First-principles data

Calculations on CH3C(O)2CHC(CH3)O* + O* -> CH3C(O)2CHC(CH2)O* + OH* on Ru (10-11) with harmonic transition-state theory on r²SCAN+rVV10//rev-vdW-DF2 (remark: the same calculation in rev-vdW-DF2 missed its lab check on barriers; the barrier may be too low, as DFT didn't follow the whole path) yield a log10 of the forward rate coefficient in s⁻¹ per surface site at 200 °C, for unit coverages of the reactants of 0.6, a log10 of the forward rate coefficient in s⁻¹ per surface site at 300 °C, for unit coverages of the reactants of 2.7, a log10 of the forward rate coefficient in s⁻¹ per surface site at 400 °C, for unit coverages of the reactants of 4.2 and a log₁₀(k_−1/s⁻¹), reverse step, per site with θ = 1 for each reacting adsorbate, T = 300 °C of 2.6.